Computed values

With HSE, we obtain for oxygen-vacancy–hydrogen complex near the amorphous SiO<sub>2</sub>/amorphous InGaZnO<sub>4</sub> interface (model no. 2) (d<sub>int</sub> = 5.7 Å (in a-SiO<sub>2</sub>, from interface #2)) (remark: one site in one model; not checked against measurements) an E<sub>b</sub>(H) at constant q = +1 (vs. free H atom, E<sub>b</sub> > 0 means bound) of 4.19 eV, an E<sub>b</sub>(H) at constant q = 0 (vs. free H atom, E<sub>b</sub> > 0 means bound) of 2.68 eV and an E<sub>b</sub>(H) at E<sub>F</sub> = E<sub>C</sub> of a-InGaZnO<sub>4</sub> (vs. free H atom, E<sub>b</sub> > 0 means bound) of 3.91 eV.
Calculations on a complex of hydrogen with silicon-site phosphorus close to where SiO<sub>2</sub> meets (001)-oriented Si (d<sub>int</sub> = 3.7 Å (in Si, from interface #1)) with HISS (remark: one site in one model; its depth differs with its charge; not checked against measurements) yield an E<sub>b</sub>(H) at constant q = +1 (vs. free H atom, E<sub>b</sub> > 0 means bound) of 0.99 eV.